First-principles data

formula; symmetry; theory; remark; result
Ni₉Zn₂Al; No. 123; r2SCAN; -; "R at λ = 450 nm 62 %; R at λ = 550 nm 67 %; R at λ = 633 nm 67 %; R at λ = 650 nm 67 %"
Ca₂In₂O₅; No. 62; r2SCAN; -; "mean atoms-in-molecules (AIM) charge on Ca 1.58 e; mean atoms-in-molecules (AIM) charge on In 1.86 e; mean atoms-in-molecules (AIM) charge on O -1.38 e"
YZr₂Cu₆; No. 191; r2SCAN; -; B0 111 GPa
Ba₄Bi₂S; No. 12; r2SCAN+rVV10; -; formation energy per atom -1.4 eV per atom
orthorhombic Ni₃Sb; -; r2SCAN; -; g(EF) 0.70 per eV per atom
TiTaZn₄; No. 216; r2SCAN; -; "volume-normalized absorption cross section of a small nanosphere in water (400–700 nm) 16 μm²/μm³; volume-normalized absorption cross section of a small nanosphere in water (700–1350 nm) 4.8 μm²/μm³"
Co4Zn3; I4/mmm; r2SCAN; -; "real part of the dielectric function at 633 nm -12; imaginary part of the dielectric function at 633 nm 24"
HfTiCo₂Ir₂Ga₂; No. 115; r2SCAN; -; "per-atom electron population of the occupied Hf(5d) states 3.1; centre of gravity of the occupied Hf 5d states with respect to the Fermi energy -3.36 eV; per-atom electron population of the occupied Ti(3d) states 2.9; centre of gravity of the occupied Ti 3d states with respect to the Fermi energy -2.63 eV; per-atom electron population of the occupied Co(3d) states 7.8; centre of gravity of the occupied Co 3d states with respect to the Fermi energy -2.24 eV"
NaLiFe₂Si₄O₁₂; No. 5; r2SCAN+U; -; "Néel temperature 18 K; mean-field ordering temperature 26 K; Weiss temperature -31 K; magnon bandwidth 3.0 meV; highest magnon speed 2.0 km/s; velocity of the slowest spin waves 0.51 km/s"
Hg₃UTe₂Br₆; No. 12; r2SCAN+U; -; "absolute local spin moment on U including SOC 1.81 μB; net spin moment μS from a spin-orbit calculation 1.89 μB per formula unit"
Cu₃GeO₄; No. 31; r2SCAN+U; -; net magnetization 0.1 μB/atom
Ti₂WZn; No. 123; r2SCAN; -; "R at λ = 450 nm 56 %; R at λ = 550 nm 50 %; R at λ = 633 nm 52 %; R at λ = 650 nm 52 %"
Y₃Al₅; No. 63; r2SCAN; -; "Drude plasma frequency 3.29 eV; root-mean-square Fermi velocity 4.26 ×10⁵ m/s; ρ·λ 20.2 ×10⁻¹⁶ Ω m²; lowest plasma frequency ωp 2.66 eV; largest principal plasma frequency 3.82 eV; ρ0λ along the best axis 15.7 ×10⁻¹⁶ Ω m²"
LiMgInMo3O12; P-1; r2SCAN; -; "per-atom electron population of the occupied In(5s) states 0.5; VBM-referenced center of mass of the occupied In 5s partial DOS -5.57 eV; per-atom electron population of the occupied In(5p) states 0.7; VBM-referenced center of mass of the occupied In 5p partial DOS -3.93 eV; per-atom electron population of the occupied Mo(4d) states 3.4; VBM-referenced center of mass of the occupied Mo 4d partial DOS -3.68 eV"
SiOCl2; P-1; r2SCAN+rVV10; -; "density of states effective mass for electrons 0.54 m₀; Nc at room temperature 1e+19 per cm³; energy distance from the lowest conduction band to the next 1.07 eV; mh 4.1 m₀; hole DOS mass mdh 6.0 m₀; NV (300 K) 3.7e+20 per cm³"
Zr₆SnTe; No. 200; r2SCAN; -; "interband contribution to ε2 at 3 eV 14; interband contribution to ε2 at 5 eV 8.2"
Zr₂TiSn; No. 123; r2SCAN; -; "mean atoms-in-molecules (AIM) charge on Zr 0.59 e; mean atoms-in-molecules (AIM) charge on Ti 0.52 e; mean atoms-in-molecules (AIM) charge on Sn -1.70 e"
defect stannite zinc gallium selenide; No. 121; r2SCAN; -; "elastic tensor component C11 71.3 GPa; elastic tensor component C12 43.4 GPa; elastic tensor component C13 30.5 GPa; elastic tensor component C33 67.3 GPa; elastic tensor component C44 33.9 GPa; elastic tensor component C66 47.8 GPa"
CoC₄N₆ (cobalt(II) dicyanamide); No. 58; r2SCAN; -; B0 19 GPa
KNaWBr6; P-31c; r2SCAN+U+rVV10; -; "NV (300 K) 1.2e+20 per cm³; splitting between the top valence band and the next same-spin band 0.00 eV; E_VBM − E_VBM(opposite spin) 0.62 eV"
LiAc2WO6; P21/c; r2SCAN+U; -; "distance to the convex hull 0.0 meV per atom; density ρ 9.32 g/cc"
NaPdPb; No. 69; r2SCAN; -; g(EF) 0.40 per eV per atom
CoCr(BO₃)₂; No. 148; HSE06; -; theoretical E_gap 3.5 eV
Ni₂AsTe₂; No. 194; r2SCAN+rVV10; metallic, and in good metals electrons carry most of the heat; "B/G 2.86; longitudinal speed of sound 2.88 km/s; sound velocity vT (shear mode) 1.41 km/s; average sound speed v_avg 1.58 km/s; Debye temperature 174 K; κph,min 0.43 W/mK"
Ni3Mo2O8(SeO3); P-1; r2SCAN+U; -; magnetization 0.35 T
Ba₈SrMg₂; No. 12; r2SCAN; -; "magnetization 0.021 T; P(EF) 21 %"
Cr₂Rh₃Ir₃; No. 47; r2SCAN; -; "average Bader volume per Cr atom 9.1 Å^3; average Bader volume per Rh atom 14.1 Å^3; average Bader volume per Ir atom 16.1 Å^3"
MnTe2; R-3m; r2SCAN+rVV10; -; "wavelength at the reflectance minimum 580 nm; reflectivity at the dip 43 %"
CuSc2InS4; Cmcm; r2SCAN; -; "mh* along b 0.35 m₀; a-axis hole mass mh,a 0.47 m₀; effective mass of holes in the c direction 1.2 m₀"
RhBiP; P21/c; r2SCAN; -; "NN Rh–P separation 2.34 angstrom; NN Bi–P separation 2.67 angstrom"
FePd₃Pt₂; No. 11; r2SCAN; -; total DOS at the Fermi energy calculated with SOC 0.80 per eV per atom
TaNb₂Se₆; No. 12; HSE06; -; theoretical E_gap 0.0 eV